## Ga3In3Sb2P4 (Cm), +0.8% (001) biaxial strain
CHGNet 0.3.0+D3(BJ) (machine-learned potential) results
remark: without LO-TO splitting
highest phonon wavenumber at q = 0 (without LO–TO splitting): 276 cm^-1

## BaCaZn2Si2 (P-3m1)
HSE06 results
remark: without LO-TO splitting
highest phonon wavenumber at q = 0 (without LO–TO splitting): 294 cm^-1

## SnSe (stannous selenide) (I4/mmm), at p = 2 GPa
rVV10 results
remark: without LO-TO splitting
highest phonon wavenumber at q = 0 (without LO–TO splitting): 158 cm^-1

## SnRhMnTi (F-43m)
r²SCAN results
remark: without LO-TO splitting
highest phonon wavenumber at q = 0 (without LO–TO splitting): 250 cm^-1

## Rb2TeO4 (I4/mmm)
PET-OMat-S (machine-learned potential) results
remark: without LO-TO splitting
highest phonon wavenumber at q = 0 (without LO–TO splitting): 677 cm^-1

## Mo2V5 (R-3m), with the lattice vectors of Nb5Mo2
r²SCAN results
remark: without LO-TO splitting
highest phonon wavenumber at q = 0 (without LO–TO splitting): 201 cm^-1

## Mn3Nb2Sc (P4/mmm), at p = 8 GPa
MACE-MPA-0 (machine-learned potential) results
remark: without LO-TO splitting
highest phonon wavenumber at q = 0 (without LO–TO splitting): 259 cm^-1

## Ni2Al (Fd-3m), on the lattice of Ni2In
HSE06 results
remark: doubtful: the run may have ended in a false, metastable or unconverged electronic or spin state; without LO-TO splitting
highest phonon wavenumber at q = 0 (without LO–TO splitting): 392 cm^-1

## LaTeO3F (P-1)
PBEsol results
remark: without LO-TO splitting
highest phonon wavenumber at q = 0 (without LO–TO splitting): 760 cm^-1

## VAsO5 (vanadium(V) oxide arsenate) (P4/nmm)
BEEF-vdW results
remark: without LO-TO splitting
highest phonon wavenumber at q = 0 (without LO–TO splitting): 1044 cm^-1

## AlSc2F9 (P-3m1), -2.4% (0001) biaxial strain
r2SCAN+D3(BJ)-ATM results
remark: without LO-TO splitting
highest phonon wavenumber at q = 0 (without LO–TO splitting): 728 cm^-1

## Ga4As3Sb (R3m)
LDA results
remark: without LO-TO splitting
highest phonon wavenumber at q = 0 (without LO–TO splitting): 268 cm^-1